Computed values

[TASK] oxygen interstitial near the heterointerface of an amorphous HfO2 film on amorphous InGaZnO4, 1.1 Å into the amorphous HfO2 from interface 2, bonded to 1 Hf + 1 O + 1 Zn at charge +2, bonded to 3 Hf at charge -2 (remark: one site in one model; a metastable level in HSE06; the glass itself may hold the carrier; the same calculation in HSE06 missed its lab check): trap energy E_T − E_V for the -1/-2 transition, with respect to the a-InGaZnO4 valence band = 0.91 eV
[HISS] N_O with added H near the a-Al2O3/a-InGaZnO4 interface, 6.6 Å into the a-InGaZnO4 from interface 2 (remark: one site in one model; a metastable level in HSE06; the glass itself may hold the carrier; the passivant doesn't stay bonded at the defect; includes a wider rearrangement of the stack; an unsure charge correction; the same calculation in HSE06 missed its lab check): trap energy E_T − E_V for the +4/+3 transition, with respect to the a-InGaZnO4 valence band = 2.93 eV